Simulation summary

DFT-r2SCAN predicts that ordered In0.5Ga0.5Sn (P4/mmm, no. 123) has a unscreened plasma energy of free electrons of 10.00 eV, a least unscreened plasma energy over polarisations of 9.36 eV, a lowest plasmon of 12.61 eV, a plasmonic quality −ε1/ε2 at 633 nm of 1.6, a sunlight absorbed by an opaque piece of 12 % and a daylight through a 10 nm film of 11 %. DFT-r2SCAN gives CuPdScSi2 (I-4m2, no. 119) a unscreened plasma energy of free electrons of 5.32 eV, a least unscreened plasma energy over polarisations of 4.78 eV, a lowest plasmon of 16.68 eV, a sunlight absorbed by an opaque piece of 43 %, a daylight through a 10 nm film of 31 % and a width of hyperbolic range of 0.00 eV. DFT-r2SCAN predicts that Ag6Y2Ca (P6/mmm, no. 191) has a unscreened plasma energy of free electrons of 4.53 eV, a least unscreened plasma energy over polarisations of 3.52 eV, a lowest plasmon of 9.72 eV, a plasmonic quality −ε1/ε2 at 633 nm of 1.2, a sunlight absorbed by an opaque piece of 29 % and a daylight through a 10 nm film of 42 %. DFT-r2SCAN gives AuNi3Sc4 (R-3m, no. 166) a unscreened plasma energy of free electrons of 5.73 eV, a least unscreened plasma energy over polarisations of 5.66 eV, a lowest plasmon of 12.80 eV, a plasmonic quality −ε1/ε2 at 633 nm of 0.10, a sunlight absorbed by an opaque piece of 40 % and a daylight through a 10 nm film of 48 %. r2SCAN+rVV10 gives ThLa4P5 (I4/m, no. 87) a unscreened plasma energy of free electrons of 3.02 eV, a lowest plasmon of 0.94 eV, a width of clear window above plasmon of 0.39 eV, a sunlight absorbed by an opaque piece of 66 %, a daylight through a 10 nm film of 46 % and a width of hyperbolic range of 0.00 eV. DFT-r2SCAN predicts that In4AgRh3 (R-3m, no. 166) has a unscreened plasma energy of free electrons of 4.35 eV, a least unscreened plasma energy over polarisations of 2.82 eV, a lowest plasmon of 11.71 eV, a plasmonic quality −ε1/ε2 at 633 nm of 0.27, a sunlight absorbed by an opaque piece of 41 % and a daylight through a 10 nm film of 42 %. DFT-r2SCAN predicts that Pd2SrP2 (I4/mmm, no. 139) has a unscreened plasma energy of free electrons of 4.95 eV, a least unscreened plasma energy over polarisations of 4.39 eV, a lowest plasmon of 14.69 eV, a sunlight absorbed by an opaque piece of 51 %, a daylight through a 10 nm film of 41 % and a width of hyperbolic range of 0.05 eV. DFT-r2SCAN predicts that YPdAg (I4mm) has a unscreened plasma energy of free electrons of 4.38 eV, a least unscreened plasma energy over polarisations of 4.28 eV, a lowest plasmon of 10.40 eV, a plasmonic quality −ε1/ε2 at 633 nm of 0.39, a sunlight absorbed by an opaque piece of 47 % and a daylight through a 10 nm film of 52 %. DFT-r2SCAN predicts that Mo8WTa2 (C2/m, no. 12) has a unscreened plasma energy of free electrons of 6.73 eV, a least unscreened plasma energy over polarisations of 6.46 eV, a lowest plasmon of 10.93 eV, a plasmonic quality −ε1/ε2 at 633 nm of 0.03, a sunlight absorbed by an opaque piece of 34 % and a daylight through a 10 nm film of 15 %. DFT-r2SCAN predicts that Mg3ScLa4 (P4/mmm, no. 123) has a unscreened plasma energy of free electrons of 2.73 eV, a least unscreened plasma energy over polarisations of 1.83 eV, a lowest plasmon of 10.51 eV, a plasmonic quality −ε1/ε2 at 633 nm of 0.29, a sunlight absorbed by an opaque piece of 39 % and a daylight through a 10 nm film of 27 %. DFT-r2SCAN gives BaPd2GeAs (I4/mmm) a unscreened plasma energy of free electrons of 4.47 eV, a least unscreened plasma energy over polarisations of 2.59 eV, a lowest plasmon of 12.51 eV, a plasmonic quality −ε1/ε2 at 633 nm of 0.22, a sunlight absorbed by an opaque piece of 43 % and a daylight through a 10 nm film of 41 %. r2SCAN+rVV10 predicts that CaLa2Se3 (Immm) has a unscreened plasma energy of free electrons of 4.16 eV, a least unscreened plasma energy over polarisations of 3.23 eV, a lowest plasmon of 11.17 eV, a sunlight absorbed by an opaque piece of 54 %, a daylight through a 10 nm film of 74 % and a width of hyperbolic range of 0.00 eV. DFT-r2SCAN predicts that ordered Pt3In0.75Al0.25 (P4/mmm, no. 123) has a unscreened plasma energy of free electrons of 4.37 eV, a least unscreened plasma energy over polarisations of 3.90 eV, a lowest plasmon of 22.81 eV, a sunlight absorbed by an opaque piece of 39 %, a daylight through a 10 nm film of 11 % and a width of hyperbolic range of 0.00 eV. DFT-r2SCAN predicts that Pd8Si2Te (C2/m, no. 12) has a unscreened plasma energy of free electrons of 4.55 eV, a least unscreened plasma energy over polarisations of 3.82 eV, a lowest plasmon of 16.67 eV, a plasmonic quality −ε1/ε2 at 633 nm of 0.24, a sunlight absorbed by an opaque piece of 39 % and a daylight through a 10 nm film of 28 %. DFT-r2SCAN gives Ta3Zn2N (P4132) a unscreened plasma energy of free electrons of 1.83 eV, a lowest plasmon of 18.81 eV, a sunlight absorbed by an opaque piece of 45 %, a daylight through a 10 nm film of 19 % and a mean interband ε2 from 800 to 2500 nm of 35. DFT-r2SCAN gives LaNi2Ir (R3m) a unscreened plasma energy of free electrons of 3.52 eV, a least unscreened plasma energy over polarisations of 2.30 eV, a lowest plasmon of 9.05 eV, a plasmonic quality −ε1/ε2 at 633 nm of 0.09, a sunlight absorbed by an opaque piece of 41 % and a daylight through a 10 nm film of 25 %. DFT-r2SCAN predicts that Ca3Au2Ga (P4/mmm) has a unscreened plasma energy of free electrons of 5.77 eV, a least unscreened plasma energy over polarisations of 4.96 eV, a lowest plasmon of 11.08 eV, a plasmonic quality −ε1/ε2 at 633 nm of 1.5, a sunlight absorbed by an opaque piece of 28 % and a daylight through a 10 nm film of 52 %. DFT-r2SCAN gives BaPdPt (Imma) a unscreened plasma energy of free electrons of 2.11 eV, a least unscreened plasma energy over polarisations of 1.74 eV, a lowest plasmon of 11.10 eV, a sunlight absorbed by an opaque piece of 49 %, a daylight through a 10 nm film of 21 % and a width of hyperbolic range of 0.00 eV. DFT-r2SCAN gives Ti2Ni9Ga (P4/mmm) a unscreened plasma energy of free electrons of 2.36 eV, a least unscreened plasma energy over polarisations of 2.16 eV, a lowest plasmon of 13.34 eV, a plasmonic quality −ε1/ε2 at 633 nm of 0.23, a sunlight absorbed by an opaque piece of 35 % and a daylight through a 10 nm film of 12 %. DFT-r2SCAN predicts that Fe5B6 (Cmmm, no. 65) has a unscreened plasma energy of free electrons of 4.14 eV, a least unscreened plasma energy over polarisations of 2.30 eV, a sunlight absorbed by an opaque piece of 45 %, a daylight through a 10 nm film of 27 %, a width of hyperbolic range of 0.00 eV and a mean interband ε2 from 800 to 2500 nm of 31. DFT-r2SCAN predicts that Zr5Sb (Cmmm, no. 65) has a unscreened plasma energy of free electrons of 2.99 eV, a least unscreened plasma energy over polarisations of 2.71 eV, a lowest plasmon of 16.57 eV, a sunlight absorbed by an opaque piece of 40 %, a daylight through a 10 nm film of 22 % and a width of hyperbolic range of 0.00 eV. DFT-r2SCAN gives Pt2YSi2 (I4/mmm, no. 139) a unscreened plasma energy of free electrons of 5.20 eV, a least unscreened plasma energy over polarisations of 4.78 eV, a plasmonic quality −ε1/ε2 at 633 nm of 0.23, a sunlight absorbed by an opaque piece of 41 %, a daylight through a 10 nm film of 34 % and a mean interband ε2 from 800 to 2500 nm of 30. DFT-r2SCAN gives In3Hg2NiY3 (P-62m, no. 189) a unscreened plasma energy of free electrons of 3.31 eV, a least unscreened plasma energy over polarisations of 2.03 eV, a lowest plasmon of 12.93 eV, a plasmonic quality −ε1/ε2 at 633 nm of 0.16, a sunlight absorbed by an opaque piece of 44 % and a daylight through a 10 nm film of 29 %. DFT-r2SCAN gives Mg14YSi (Amm2, no. 38) a unscreened plasma energy of free electrons of 4.12 eV, a least unscreened plasma energy over polarisations of 3.53 eV, a lowest plasmon of 11.64 eV, a plasmonic quality −ε1/ε2 at 633 nm of 1.4, a sunlight absorbed by an opaque piece of 18 % and a daylight through a 10 nm film of 21 %. DFT-r2SCAN gives MnPdAu2 (P4/mmm) a unscreened plasma energy of free electrons of 4.93 eV, a least unscreened plasma energy over polarisations of 3.29 eV, a plasmonic quality −ε1/ε2 at 633 nm of 0.34, a sunlight absorbed by an opaque piece of 36 %, a daylight through a 10 nm film of 23 % and a width of hyperbolic range of 0.19 eV. DFT-r2SCAN gives PtY2Si (P21/m, no. 11) a unscreened plasma energy of free electrons of 2.31 eV, a least unscreened plasma energy over polarisations of 1.11 eV, a lowest plasmon of 14.14 eV, a plasmonic quality −ε1/ε2 at 633 nm of 0.07, a sunlight absorbed by an opaque piece of 47 % and a daylight through a 10 nm film of 31 %. r2SCAN+rVV10 predicts that InCaSe2 (P4/mmm, no. 123) has a unscreened plasma energy of free electrons of 4.40 eV, a least unscreened plasma energy over polarisations of 3.74 eV, a lowest plasmon of 1.63 eV, an interband onset of 2.34 eV, a width of clear window above plasmon of 0.71 eV and a sunlight absorbed by an opaque piece of 56 %. DFT-r2SCAN predicts that In2Mg (Immm, no. 71) has a unscreened plasma energy of free electrons of 9.23 eV, a least unscreened plasma energy over polarisations of 8.60 eV, a lowest plasmon of 11.31 eV, a plasmonic quality −ε1/ε2 at 633 nm of 1.9, a sunlight absorbed by an opaque piece of 13 % and a daylight through a 10 nm film of 13 %. DFT-r2SCAN gives CoZn4 (I4/mmm) a unscreened plasma energy of free electrons of 5.77 eV, a least unscreened plasma energy over polarisations of 4.19 eV, a lowest plasmon of 13.13 eV, a plasmonic quality −ε1/ε2 at 633 nm of 0.20, a sunlight absorbed by an opaque piece of 33 % and a daylight through a 10 nm film of 17 %. DFT-r2SCAN predicts that Al10Ca7 (R-3m, no. 166) has a unscreened plasma energy of free electrons of 2.67 eV, a least unscreened plasma energy over polarisations of 2.49 eV, a lowest plasmon of 12.24 eV, a plasmonic quality −ε1/ε2 at 633 nm of 0.12, a sunlight absorbed by an opaque piece of 41 % and a daylight through a 10 nm film of 24 %. DFT-r2SCAN predicts that ordered Mg0.5Zn0.5Ag3 (P-6m2, no. 187) has a unscreened plasma energy of free electrons of 7.76 eV, a least unscreened plasma energy over polarisations of 7.30 eV, a lowest plasmon of 7.74 eV, a plasmonic quality −ε1/ε2 at 633 nm of 5.2, a sunlight absorbed by an opaque piece of 11 % and a daylight through a 10 nm film of 44 %. DFT-r2SCAN gives Al2Zn6Ag (C2/m, no. 12) a unscreened plasma energy of free electrons of 6.94 eV, a least unscreened plasma energy over polarisations of 6.58 eV, a lowest plasmon of 12.44 eV, a plasmonic quality −ε1/ε2 at 633 nm of 0.11, a sunlight absorbed by an opaque piece of 31 % and a daylight through a 10 nm film of 10 %.